Calculations on the gas-phase reaction Pb(OiPr)4 → Pb(OiPr)3 + OiPr with PBE0-D3(BJ) yield an interatomic distance from lead to the oxygen atom of the leaving ligand in the reactant of 2.069 angstrom, a total Mayer-Wiberg bond order to the leaving ligand of 0.70, a relaxed force constant of the breaking bond of 235 N/m, a q_Bader(leaving ligand) in the reactant of -0.50 e and a D_e (frozen fragment geometries) of 216 kJ mol⁻¹.